Simulation summary

When pyrite-type germania (wavelength: 248, thickness: 2000, diameter: 50, bias: 3, gap: HSE06, bands: semilocal, electron mobility: 190) is calculated with HSE06, with r2SCAN's spin-orbit correction (remark: with an input set by hand), the theoretical energy gap of the photodiode's absorbing layer is 3.14 eV. We ran HSE06, with r2SCAN's spin-orbit correction on BaTe$_{4}$O$_{9}$ (space group C2/c) and found that its theoretical energy gap of the photodiode's absorbing layer is 4.23 eV. We ran HSE06, with r2SCAN's spin-orbit correction on MgSrBaTeO$_{6}$ (space group P4/nmm) (wavelength: 213, thickness: 1200, diameter: 40, bias: 3, gap: HSE06, bands: semilocal) and found that its theoretical energy gap of the photodiode's absorbing layer is 4.35 eV. When Bi$_{3}$SbSe$_{6}$ (space group P2$_{1}$/m) is calculated with HSE06, with r2SCAN's spin-orbit correction, the theoretical energy gap of the photodiode's absorbing layer is 0.89 eV. We ran HSE06, with r2SCAN's spin-orbit correction on BiSbS3 (space group Pnma) (wavelength: 980, thickness: 1500, diameter: 30, bias: 3, gap: HSE06, bands: hse06, hole mobility: 5.2) (remark: with an input set by hand) and found that its theoretical energy gap of the photodiode's absorbing layer is 1.31 eV. When monoclinic scandium oxyfluoride (wavelength: 193, thickness: 2000, diameter: 50, bias: 3, gap: HSE06, bands: semilocal, electron mobility: 2, hole mobility: 1.5) is calculated with HSE06, without spin-orbit coupling (remark: with an input set by hand), the theoretical energy gap of the photodiode's absorbing layer is 6.40 eV. We ran HSE06, with r2SCAN's spin-orbit correction on calcium metagermanate wollastonite (space group P$\bar{1}$) (wavelength: 248, thickness: 2000, diameter: 50, bias: 3, gap: HSE06, bands: semilocal) and found that its theoretical energy gap of the photodiode's absorbing layer is 5.42 eV. We ran HSE06, with r2SCAN's spin-orbit correction on Rb$_{2}$GeS$_{3}$ (space group C2/m) and found that its theoretical energy gap of the photodiode's absorbing layer is 3.39 eV.